crystal; system; functional; remark; result
bond scission of adsorbed SiH(CH3)2 that gives Si(CH3)2* and H* on tungsten (110); -; optB88-vdW//rev-vdW-DF2; not checked against measurements; reaction energy (each species adsorbed separately) -0.12 eV
amorphous-phase In2O3; reaction In-O + H2O → In-OH + H-O of one molecule with one In-O bond, at one representative 2.15 Å In–O bond, attacked In coordinated by 5 O, leaving O by 4 In at 96°, 102° and 110° to that bond; PBE0-D3(BJ) on r2SCAN+rVV10 geometries; "the same calculation in r2SCAN+rVV10 missed its lab check on reaction energies; a learned potential made the glass; other bonds change too; the search is unsure in glasses with a metal; the molecule falls apart with no barrier; the attacked bond doesn't fully break; counted from a lower form of the glass"; reaction energy (from the free gas and the empty glass, negative if favourable) 0.38 eV
cyclo[CH(SiH)CHCHCHCH](a) → cyclo[CH(Si)CHCHCHCH](a) + H(a) step on a Mo3Si(110) slab with Si termination; -; RPBE//rev-vdW-DF2; not checked against measurements; reaction energy (each species adsorbed separately) 0.38 eV
hydroxylated HfO2 (monoclinic) (001), 7.6 bridging OH/nm^2; "reaction O-H* + O-HfCl3* → (O)2HfCl2* + HCl (later ligand exchange; following O-H* + HfCl4 → O-HfCl3* + HCl; the grafted Hf is bonded to two O and one OH of the surface; one surface proton has also moved), 1.06 nm² supercell"; ωB97M-V//r2SCAN+rVV10; not checked against measurements; reaction energy (to the separated products, at the best site found) 1.72 eV
Ge(001)-(2×1), bare except at the reaction site; "reaction SiH2Cl* → SiH2* + Cl* (decomposition of an adsorbed fragment; the group's Cl moves to a surface Ge atom that is three or more bonds from its site, and its Si atom bonds to a surface Ge atom that is two bonds from its site) at the two atoms of one dimer (Ge-SiH2Cl and Ge-Cl), 2.56 nm² supercell"; rev-vdW-DF2//r2SCAN+rVV10; not checked against measurements; reaction energy (to the product, at the best site found) 0.11 eV
MoO(CH2CHCH2)* → MoO* + CH2CHCH2* on Mo(110); -; RPBE//rev-vdW-DF2; this method puts whole depositions too far uphill; reaction energy (each species adsorbed separately) 0.53 eV
ring-opening step cyclo[CCCH2CH2CCCH2CH]* -> CCH2CH2CCCH2CHC* on the Ir(111) surface; -; r2SCAN+rVV10//rev-vdW-DF2; not checked against measurements; reaction energy (each species adsorbed separately) -0.93 eV
amorphous Si3N4 with 4.3 NH2 and 4.3 NH per nm²; reaction N-H* + RuO4 → N-RuO3(OH)*, 1.16 nm² cell; HSE06-D3(BJ)//r2SCAN+rVV10; "not checked against measurements; its edge-sharing tetrahedra may be unusually reactive; one patch of a glass that a learned potential made; the slab has a lower form"; reaction energy (from the separated reactants to the adsorbed products) 0.03 eV
reaction N2* → 2 N* on Co/Si-terminated CoSi(100) precovered with 9.4 SiCl per nm²; supercell area of 1.17 nm²; optB88-vdW//rev-vdW-DF2; not checked against measurements; reaction energy (each species adsorbed separately) 1.31 eV
CHCHO* → HCO* + CH* on Rh(111); -; optB88-vdW//rev-vdW-DF2; not checked against measurements; reaction energy (each species adsorbed separately) -0.27 eV
CH2N* → CH2* + N* on Si-terminated HfSi(210) (b < c < a); -; r2SCAN+rVV10//rev-vdW-DF2; not checked against measurements; reaction energy (each species adsorbed separately) -0.58 eV
reaction Sc(Me-amd)(Cp)* → Sc(Cp)* + Me-amd* on Al/Sc-terminated Al3Sc(111); Me-amd: N,N'-dimethylacetamidinate; r2SCAN+rVV10//rev-vdW-DF2; this method puts whole depositions too far uphill; reaction energy (each species adsorbed separately) 0.53 eV
bare Cu(111); "reaction HfCpCl3 → Hf(C5H5)Cl2* + Cl* (HfCpCl3 = trichloro(cyclopentadienyl)hafnium) at a full inhibitor layer of acetylacetone (enol) (bound by Hacac → C5H7O2* + ½ H2; 2.7 per nm²), 1.48 nm² cell"; optB88-vdW//r2SCAN+rVV10; "not checked against measurements; the inhibitors move aside, over an unknown barrier"; reaction energy (from the separated reactants to the adsorbed products) -0.10 eV
B/P co-doped amorphous silica (3 B and 2 P per 14 Si, Si28B6P4O75 supercell); reaction P-O + H2O → P-OH + H-O of one molecule with one P-O bond, single site picked for low TS energy, d(P–O) = 1.58 Å, attacked P coordination 4 O, leaving O coordination 1 P + 1 Si, ∠P–O–Si = 131°; rev-vdW-DF2 on r2SCAN+rVV10 geometries; "the same calculation in r2SCAN+rVV10 missed its lab check on reaction energies; the glass is a bond-switching model"; reaction energy (from the free gas and the empty glass, negative if favourable) -0.50 eV
Si44N62H26 model of a-SiN:H with 20% hydrogen content; reaction Si-H + NH3 → Si-NH2 + H2 of one molecule with one Si-H bond, at one typical bond of length 1.48 Å, where the Si under attack is bound to H at 1.48 Å and three N at 1.71, 1.75 and 1.75 Å, and the departing H to 1 Si; r2SCAN on r2SCAN+rVV10 geometries; "the same calculation in r2SCAN+rVV10 missed its lab check on reaction energies; the glass is a bond-switching model"; reaction energy (from the free gas and the empty glass, with the by-product removed to the gas, negative if favourable) -0.25 eV
SiCl3CH2CHCH2* → CH2CHCH2* + SiCl3* on Si-terminated CoSi2(111); -; rev-vdW-DF2; not checked against measurements; reaction energy (each species adsorbed separately) -0.81 eV
decomposition of H2O* into OH* and H* over Ni/Si-terminated NiSi(010) (lattice constants ordered b < a < c); -; RPBE//rev-vdW-DF2; not checked against measurements; reaction energy (each species adsorbed separately) -1.02 eV
Si(100)(2×1) with two H atoms per dimer (one on each Si); etch step (*Si)2(*SiH)SiH + I(g) → (*Si)2(*SiH)Si• + HI(g) (I• taking H), cell area 1.18 nm²; rev-vdW-DF2//r2SCAN+rVV10; "not checked against measurements; without the halogen atom's spin-orbit coupling"; reaction energy (from the separated reactants to the separated products) 0.03 eV
amorphous Ta2O5 with 4.7×10¹⁴ OH/cm²; reaction HfCp(OMe)3 → Hf(C5H5)(OMe)2* + OMe* (HfCp(OMe)3 = (cyclopentadienyl)trimethoxohafnium), surface cell area 1.27 nm²; optB88-vdW//r2SCAN+rVV10; "not checked against measurements; one patch of a glass that a learned potential made; the slab has a lower form"; reaction energy (from the separated reactants to the adsorbed products, with the surface annealed) -2.26 eV
reaction cyclo[CH2CH2CHCHCH]* → CpH* + H* on Al-terminated γ-TiAl(110); -; optB88-vdW//rev-vdW-DF2; not checked against measurements; reaction energy (each species adsorbed separately) 0.03 eV
surface dissociation step AlH2F* + * → AlH2* + F* on Al/Ni-terminated NiAl(110); -; optB88-vdW//rev-vdW-DF2; this method puts whole depositions too far uphill; reaction energy (each species adsorbed separately) 0.80 eV
H:GaP(001)-2×2; reaction H(g) + H* → H2(g) (abstraction by a radical) at a surface P atom, one hydrogen atom per dimer, 1.18 nm² surface cell; r2SCAN+rVV10; not checked against measurements; reaction energy (from the separated reactants to the separated products) -1.26 eV
the reaction SiIN(CH3)2* → SiN(CH3)2* + I* on Si-terminated hexagonal MoSi2(10-11); -; rev-vdW-DF2; "not checked against measurements; the surface itself rearranges"; reaction energy (each species adsorbed separately) -0.42 eV
MoO(HCl)NCl* → MoONCl* + HCl* on the Mo/N-terminated β-Mo2N(001) surface; -; rev-vdW-DF2; "this method puts whole depositions too far uphill; a bond is so stretched that an adsorbate may be little more than its pieces"; reaction energy (each species adsorbed separately) -0.05 eV